Computed values

When a hydrogen interstitial defect complexed with a hafnium atom occupying an aluminum lattice site (Hᵢ–Hf_Al) in theta-aluminium oxide (lowest-energy configuration for each charge state) is calculated with HSE06 (remark: the pair may not be bound; not checked against measurements), the lowest eigenvalue of the elastic dipole tensor in charge state +2, with the Fermi level at the VBM (positive for lattice expansion) is 14.1 eV, the intermediate principal value of the elastic dipole tensor (positive = expansive) for charge state +2, Fermi level at the VBM is 20.6 eV and the maximum principal elastic dipole, charge +2, E_F − E_VBM = 0 (positive for expansion) is 21.5 eV.
When interstitial O near the interface of SiO2 on the polar faces of Al0.25Ga0.75N (5.1 Å into the Al0.25Ga0.75N from interface 2, the N face, (000-1), of Al0.25Ga0.75N against SiO2, bonded to 2 Al + 2 Ga at charge +2, bonded to 3 Al at charge -2) is calculated with r2SCAN (remark: one site in one model; shallow levels aren't counted; includes a wider rearrangement of the stack; the defect moves or rebonds away from this site), the stable charge state q at E_F = E_V (Al₀.₂₅Ga₀.₇₅N) is 2 e and the q (E_F at Al₀.₂₅Ga₀.₇₅N CBM) is -2 e.
When a selenium atom occupying an oxygen lattice site (Se_O) in monoclinic hafnium dioxide (P2₁/c, no. 14) (charge -1, spin 1/2, on the O site with 3 Hf at a mean 2.08 Å, about C1 symmetry, nucleus: Hf with 7 O at 2.05 to 2.27 Å, 5.53 Å from the atom with the most spin) is calculated with r2SCAN on HSE06 geometries, the Voronoi spin population of the atom is 0.007 electrons.
We ran r2SCAN on a scandium atom occupying a hafnium lattice site complexed with a nitrogen atom occupying an oxygen lattice site (Sc_Hf–N_O) in hafnium zirconate (HfZrO₄) (Pc, no. 7) (alloy with ordered site occupancies, energetically preferred defect structure taken separately for each charge) (remark: its two charges lie on unlike sites or axes; not checked against measurements) and found that its (+2/+1) defect level above the top of the valence band is 1.07 eV, its dε(+2/+1)/dP, referenced to the VBM is 4 meV/GPa and its ∂(E_CBM − ε(+2/+1))/∂P is 9 meV/GPa.
When oxygen vacancy with incorporated fluorine near the interface between amorphous HfO₂ and the amorphous SiO₂ beneath it (depth in a-HfO₂ = 2.7 Å, relative to interface 1) is calculated with r2SCAN (remark: one site in one model; shallow levels aren't counted; includes a wider rearrangement of the stack), the energetically favored charge state with the Fermi level at the top of the valence band of amorphous HfO₂ is 1 e and the stable charge state with the Fermi level at the conduction band minimum of a-HfO₂ is -1 e.
When hydrolytic cleavage of the silicon–oxygen bond of the SiO₂ model compound Si(OSiH₃)(OH)₂-OSiH₃ by H₃O⁺ in aqueous acid (no further explicit solvent waters, etchant at 1 M, associative pathway) is calculated with ωB97M-V/C-PCM//B3LYP-D4 (remark: this method missed its lab check; with so few waters the separated reactants lie too high, so the etchant seems too reactive), the Gibbs free energy of the reactant complex relative to the separated reactants at 25 °C is -9.2 kJ mol⁻¹, the Gibbs energy of activation Δ‡G for TS1 measured from the isolated reactants (formation of the Si-O bond, 25 °C) is 48.7 kJ mol⁻¹, the free energy ΔG of the reaction intermediate referenced to infinitely separated reactants (adduct, 25 °C) is 33.2 kJ mol⁻¹, the ΔG_TS2 relative to the free reactants (Si-O breaking, T = 25 °C) is 46.3 kJ mol⁻¹ and the Gibbs free energy of the product complex relative to the separated reactants at 25 °C is 19.9 kJ mol⁻¹.
When a Si dangling bond (backed by three C) with added S near the interface of SiO2 on the polar faces of 4H-SiC (0.8 Å into the 4H-SiC from interface 1, the Si face, (0001), of 4H-SiC against SiO2) is calculated with TASK (remark: one site in one model; shallow levels aren't counted; a lower structure may be missing; the passivant also bonds to other atoms; its rebonding leaves an atom further out short of a bond; its depth differs with its charge), the trap charge state in equilibrium with E_F at E_v of 4H-SiC is 1 e and the stable charge state for E_F at the 4H-SiC conduction band minimum is -1 e.
When a Ta atom (bonded to 5 N, and to F of the surface) of intact adsorbed Ta(NMe2)5 on fluorine-passivated Si(100)-2×1 surface with a single F on every dimer atom (coverage 0.85 × 10¹⁴ cm⁻²) is calculated with r2SCAN ΔSCF on r2SCAN+rVV10 geometries (remark: not checked against measurements; at best metastable, as a reacted form is lower; less sure for a transition metal in a compound), the core-level Ta 4f7/2 binding-energy shift relative to Ta bonded to 5 N in gaseous Ta(NMe2)5 is 1.45 eV, the initial-state part of the Ta 4f7/2 shift (relative to Ta bonded to 5 N in gaseous Ta(NMe2)5) is 2.49 eV and the final-state (screening) part of the Ta 4f7/2 shift (relative to Ta bonded to 5 N in gaseous Ta(NMe2)5) is -1.04 eV.
When an F atom (no bond to the surface; accepting 3 H bonds from N) of reacted ClF3 (split into ClF2 (with no bond to the surface) and F (on N)) on NH₂- and NH-covered beta-phase Si₃N₄(0001) (6.0 and 6.0 per nm², respectively) (coverage 0.67 × 10¹⁴ cm⁻²) is calculated with r2SCAN ΔSCF on r2SCAN+rVV10 geometries (remark: not checked against measurements; other products may be lower), the F 1s core-level shift vs. the mean of the 3 F atoms bonded to Cl in gas-phase ClF₃ is -5.64 eV, the ΔBE_i(F 1s) vs. gas-phase ClF₃ (F bonded to Cl), mean over 3 such atoms is -4.09 eV and the fluorine 1s shift, final-state (screening) part, relative to F bonded to Cl in gaseous ClF₃, averaged over 3 such atoms is -1.55 eV.
We ran HSE06 on a near-interface Si dangling bond (three N neighbours) with an extra F, Si₃N₄ on polar-face GaN (1.0 Å deep in a-Si₃N₄ on N-face GaN (0001̄), interface 2) (remark: one site in one model) and found that its total spin magnetization in charge state +2 is 0.00 Bohr magnetons, its F–Si bond length, the shortest bond of the F atom, in charge state +2 is 1.604 angstrom and its net atomic charge on the F atom from IAO population analysis, charge state +2 is -0.52 e.
When Ru(acac)3* → Ru(CH₃C(O)CHC(CH₂)O)(acac)2* + H* on CH₃-modified Ru(101̄5) (CH₃ coverage 4.1 nm⁻²) (1.69 nm² cell, acac: acetylacetonate) is calculated with optB88-vdW//rev-vdW-DF2 (remark: the same calculation in rev-vdW-DF2 missed its lab check on clean surfaces' barriers; any barrier to entering the layer is left out), the energy of the activated complex relative to the reactant in the gas phase is -2.39 eV.
When a-SnO₂ with interstitial H is calculated with HSE06 (remark: a learned potential made the glass; not checked against measurements; leaves out levels buried in the valence band; some of its traps are shallow in r2SCAN, and may ionise in a larger cell), the site-to-site scatter (1σ) of the occupied KS defect level, charge state -1, hydroxyl and two trapped electrons is 0.50 eV.
We ran r2SCAN on a rhenium atom occupying a gallium lattice site (Re_Ga) in β-gallia (C2/m, no. 12) (Ga site, CN = 6 (O), d_avg = 2.00 Å, M = 2 μB (q = +2), 3 μB (q = +1)) (remark: the host also self-traps holes; from an extrapolated curve; such barriers missed their lab check, and real ones can be far lower) and found that its E_b,p (classical, CC diagram, q = +1 before capture) is 0.02 eV.
We ran CCSD(T)//ωB97X-D3(BJ) on the gas-phase dissociation GaCl2(NEtMe) → GaCl2 + NEtMe (remark: not checked against measurements) and found that its bond dissociation energy at 0 K is 3.32 eV.
When the reactant complex of the gas-phase abstraction Ir(cod)Cp + CH3 → Ir(cyclo[CH2CH2CHCHCH2CHCHCH])Cp + CH4 (doublet; cod: 1,5-cyclooctadiene) is calculated with PW6B95-D3(BJ)//ωB97X-D3(BJ) (remark: not checked against measurements), the enthalpy at 298 K with respect to the infinitely separated reactants is -7.3 kJ mol⁻¹.
We ran transition-state theory on RPBE//r2SCAN+rVV10 on the etch step (*N)(*O)2Si(NH2) + HF(g) → (*O)2SiF(NH2) + *NH (HF breaking the Si-N back bond) on amorphous Si₂N₂O surface with 1.7 NH₂/nm², 3.4 OH/nm² and 3.4 NH/nm² (fourfold-coordinated Si, initially 1.63/1.64 Å from its O neighbors and 1.71/1.72 Å from its N neighbors, 1.72 Å bond dissociates, 1.18 nm² simulation cell) (remark: r2SCAN+rVV10 missed its lab check on barriers; a lower path may exist; its edge-sharing tetrahedra may be unusually reactive; one patch of a glass that a learned potential made; one site of one small amorphous model; the surface is metastable, as it has a lower form) and found that its log10 of the reaction rate per free site in s⁻¹ from the gas phase at 1 Torr and 250 °C is -5.4, its log10 of the reaction rate per free site in s⁻¹ from the gas phase at 1 Torr and 600 °C is -2.3, its decadic logarithm of the barrier-crossing rate constant in s⁻¹ from the adsorbed state at 25 °C is -10.1, its decadic logarithm of the barrier-crossing rate constant in s⁻¹ from the adsorbed state at 250 °C is -0.2 and its decadic logarithm of the barrier-crossing rate constant in s⁻¹ from the adsorbed state at 600 °C is 5.2.